crystal  system  method  partial charge on Sn from IAO population analysis [e]  q_IAO(SO4 ligand) [e]  intrinsic atomic orbital charge on the hydrogen sulfate ligand [e]  average intrinsic atomic orbital (IAO) charge per coordinated water molecule [e]  partial charge on the hydroxide ligand from intrinsic atomic orbital analysis [e]  IAO charge on the most positive H [e]
[Sn(HSO4)(SO4)(OH)(H2O)3](aq)  octahedral, singlet, ligand bound by 2 sulfuryl O, protonated at sulfuryl O; ligand, in any protonation state: sulfate  ωB97M-V/SMD//B3LYP-D4 with no outer waters  2.02  -1.37  -0.75  0.20  -0.50  0.461